Computed values

DFT-r2SCAN run on (001) Sc2 Y3 surface [C2/c], 12.4 Å film finished: density of states N(E) averaged over approximately E_F ± 0.2 eV = 1.851 states/eV per atom
HISS run on Al2 La4 Zn1 [R-3m] finished: density of states N(E) averaged over approximately E_F ± 0.2 eV = 0.778 states/eV per atom